First-principles data

a C vacancy near the interface of SiO2 on 4H-SiC(11-20), 6.9 Å into the 4H-SiC from interface 1, at a site bonded to 4 Si by HSE06 hybrid DFT (remark: one site in one model; this method missed its lab check) => effective correlation energy U (negative for negative-U behavior), charge state +1 0.06 eV, effective correlation energy U (negative for negative-U behavior), charge state 0 1.19 eV, effective correlation energy U (negative for negative-U behavior), charge state -1 -0.14 eV